Calculated properties

compound & case & functional & remark & peak cross-section of the O K-edge absorption (1st of 2 peaks) [Mb] & peak cross-section of the O K-edge absorption (2nd of 2 peaks) [Mb] \\
\hline
amorphous InGaO_x (In/Ga = 1/5) & mean spectrum of 8 random O atoms, melt-quench model no. 3, without defects, 1 eV smearing, energy calibration from the experimental ZnO peak position & r²SCAN with a full core hole & not checked against measurements; a learned potential made the glass & 1.11 & 0.84 \\